Compound & Space group & System & experiment & Theory & Remark & Specific surface energy [J m⁻²] \\
\hline
BN & F-43m & (110) surface, 7.7 Å film & - & PBEsol & doubtful: it includes the strain energy of another functional's geometry & 3.1 \\
CsCl-type CoTi & - & (110)-oriented surface, 8.4 Å film & - & MEAM (force field) & - & 2.7 \\
SnGe2O6 & C2/c, no. 15 & (001)-oriented surface, 10.6 Å film & - & LAK & doubtful: it includes the strain energy of another functional's geometry & 1.6 \\
wurtzite AlAs & - & (10-10)-oriented surface, 13.9 Å film & - & SevenNet-0+D3(BJ) (machine-learned potential) & - & 0.8 \\
B2 LuAu & Pm-3m & (110) surface, 7.4 Å film & - & PET-OMat-S (machine-learned potential) & - & 1.0 \\
CoNiGe2 & Pmn21, no. 31 & (100)-oriented surface, 3.4 Å film & - & PBE & - & 1.3 \\
Al5PAs4 & I-4, no. 82 & (100)-oriented surface, 17.8 Å film & - & PBE & doubtful: it includes the strain energy of another functional's geometry & 1.3 \\
PdNiSi2 & Pmn21, no. 31 & (010)-oriented surface, 16.1 Å film & - & PBEsol & - & 2.0 \\
YNbO4 & P21 & (100) surface, 15.3 Å film & - & PBEsol & - & 1.0 \\
MgHgS2 & R3m, no. 160 & (11-20)-oriented surface, 6.2 Å film & - & PBE & - & 0.4 \\
Nb2AsP & Pc, no. 7 & (010)-oriented surface, 4.8 Å film & - & PET-MAD-S 1.6 (machine-learned potential) & - & 1.8 \\
HgZn3S4 & Cm, no. 8 & (010)-oriented surface, 3.9 Å film & - & PBEsol+D3(BJ) & doubtful: it includes the strain energy of another functional's geometry & 0.6 \\
SnSiO4 & C2, no. 5 & (100)-oriented surface, 9.9 Å film & - & r2SCAN & doubtful: it includes the strain energy of another functional's geometry & 1.5 \\
rock-salt CaSe & - & (110)-oriented surface, 10.5 Å film & - & PBE & - & 0.8 \\
fluorite-type CoSi2 & - & (110)-oriented surface, 3.8 Å film & - & PBEsol & - & 1.9 \\
In2AlPSb2 & Imm2, no. 44 & (010)-oriented surface, 8.8 Å film & - & PBE & doubtful: it includes the strain energy of another functional's geometry & 0.4 \\
CdIn4As4S & R3m, no. 160 & (11-20)-oriented surface, 6.5 Å film & - & PET-OMAD-S (machine-learned potential) & - & 0.5 \\
rutile-type SiO2 & - & (001)-oriented surface, 8.1 Å film & SiO2 (amorphous): mean surface energy = 0.259 J/m² (296 K, heat of solution) & PBE & doubtful: it includes the strain energy of another functional's geometry & 2.4 \\
Ru5Rh2 & C2/m, no. 12 & (100)-oriented surface, 13.2 Å film & - & PBEsol & - & 3.1 \\
Ti2PtNiSi2 & P21/m, no. 11 & (010)-oriented surface, 7.4 Å film & - & MACE-MPA-0 (machine-learned potential) & - & 2.3 \\
CoFe & Pm-3m, no. 221 & (110)-oriented surface, 11.6 Å film & - & EAM (force field) & - & 1.8 \\
hcp Cd & - & (0001)-oriented surface, 15.9 Å film & Cd (phase not stated): mean surface energy = 0.67 J/m² (573 K) & LDA & - & 0.6 \\
Cs2MoTlF6 & Fm-3m, no. 225 & (110)-oriented surface, 10.1 Å film & - & LDA & doubtful: it includes the strain energy of another functional's geometry & 0.4 \\
SnTe2 & Pa-3, no. 205 & (001)-oriented surface, 14.9 Å film & - & PET-OMAD-S (machine-learned potential) & - & 0.1 \\